DFT results

single Co adatom on Cu(100) with Pb in a quarter of its top layer
functional: r2SCAN+rVV10
remark: this method missed its lab check on metal adatoms; the adatom is metastable, as it's lower once it enters or rearranges the surface; the added element's arrangement is assumed
adatom adsorption energy, E_ads = E(slab+atom) − E(slab) − E(atom): -3.058 eV

Sn adatom on Ni(100)
functional: r2SCAN+rVV10
remark: this method missed its lab check on metal adatoms
adatom adsorption energy, E_ads = E(slab+atom) − E(slab) − E(atom): -4.859 eV

a single Co adatom on Ta(110) under 1.5% of biaxial tension
functional: RPBE
remark: the same calculation in r2SCAN+rVV10 missed its lab check on metal adatoms; functionals disagree on its spin
adatom adsorption energy, E_ads = E(slab+atom) − E(slab) − E(atom): -4.369 eV

Si adatom on Pt(111)
functional: r2SCAN+rVV10
remark: not checked against measurements; the program warned about an electronic state
adatom adsorption energy, E_ads = E(slab+atom) − E(slab) − E(atom): -6.481 eV

Au/Ru(0001) (single adatom, 3% biaxial compression)
functional: PBEsol
remark: the same calculation in r2SCAN+rVV10 missed its lab check on metal adatoms
adatom adsorption energy, E_ads = E(slab+atom) − E(slab) − E(atom): -3.564 eV

a single C adatom on monolayer 1T-ZrS2
functional: rev-vdW-DF2
remark: not checked against measurements; the adatom is metastable, as it's lower once it enters or rearranges the surface
adatom adsorption energy, E_ads = E(slab+atom) − E(slab) − E(atom): -4.219 eV

Y adatom on Al(100)
functional: PBEsol
remark: the same calculation in r2SCAN+rVV10 missed its lab check on metal adatoms
adatom adsorption energy, E_ads = E(slab+atom) − E(slab) − E(atom): -4.263 eV

isolated Zr adatom on the bare AlN(10-10) surface
functional: rev-vdW-DF2
remark: the same calculation in r2SCAN+rVV10 missed its lab check on metal adatoms
adatom adsorption energy, E_ads = E(slab+atom) − E(slab) − E(atom): -4.859 eV

H adatom on W(211)
functional: RPBE
remark: not checked against measurements
adatom adsorption energy, E_ads = E(slab+atom) − E(slab) − E(atom): -3.205 eV

Al adatom on Rh(111)
functional: PBEsol
remark: the same calculation in r2SCAN+rVV10 missed its lab check on metal adatoms
adatom adsorption energy, E_ads = E(slab+atom) − E(slab) − E(atom): -4.751 eV

isolated Pt adatom on H-terminated 4H-SiC(0001) (one H per topmost Si)
functional: PBEsol
remark: the same calculation in r2SCAN+rVV10 missed its lab check on metal adatoms; it has partly or wholly broken a bond of the surface
adatom adsorption energy, E_ads = E(slab+atom) − E(slab) − E(atom): -4.767 eV

Al adatom on Os(0001)
functional: r2SCAN+rVV10
remark: this method missed its lab check on metal adatoms
adatom adsorption energy, E_ads = E(slab+atom) − E(slab) − E(atom): -4.572 eV

individual nitrogen adatom on the surface of monolayer 1T-SnS2
functional: r2SCAN+rVV10
remark: not checked against measurements; the adatom is metastable, as it's lower once it enters or rearranges the surface
adatom adsorption energy, E_ads = E(slab+atom) − E(slab) − E(atom): -2.056 eV

single Sn adatom on diamond(111):H with every top C atom bearing one H
functional: r2SCAN+rVV10
remark: this method missed its lab check on metal adatoms
adatom adsorption energy, E_ads = E(slab+atom) − E(slab) − E(atom): -0.498 eV

Co/Ir(111) (single adatom, 1.5% biaxial tensile strain)
functional: RPBE
remark: the same calculation in r2SCAN+rVV10 missed its lab check on metal adatoms
adatom adsorption energy, E_ads = E(slab+atom) − E(slab) − E(atom): -3.557 eV

a single Zr adatom on monolayer MoSe2
functional: PBEsol
remark: the same calculation in r2SCAN+rVV10 missed its lab check on metal adatoms; a closer site of lower spin may have been missed; the adatom is metastable, as it's lower once it enters or rearranges the surface
adatom adsorption energy, E_ads = E(slab+atom) − E(slab) − E(atom): -2.893 eV

isolated Cl adatom on the bare ZrN(100) surface
functional: r2SCAN+rVV10
remark: not checked against measurements; the program warned about an electronic state
adatom adsorption energy, E_ads = E(slab+atom) − E(slab) − E(atom): -4.916 eV